Computed values

We ran PBE on O8 Pb1 S2 Sr1 (space group Pmc2_1, No. 26) and found that its hole conductivity effective mass (directional harmonic mean) is 1.843 m_e.
When a phosphorus dopant on an oxygen site (P_O) (2-fold site) in K2 O7 Pb2 Si2 (space group P-3, No. 147) (on 1 of 14 sublattice sites) is calculated with rSCAN (remark: doubtful), the cell spin magnetic moment is 0.500 μ_B and the highest spin moment of any atom is 0.171 μ_B.
When a (110) film of PdNi3 (about 8 Å thick ({111} on the underlying cubic axes), with Au for the outermost Pd) is calculated with r2SCAN, the electron work function is 5.04 eV.
We ran LDA on a chlorine dopant on a selenium site (Cl_Se) (next to 3 W) in Nb1 Se4 W1 (space group P-6m2, No. 187) (25% Cl doping) and found that its DOS near E_F (about ±0.4 eV) is 0.679 states/eV per atom.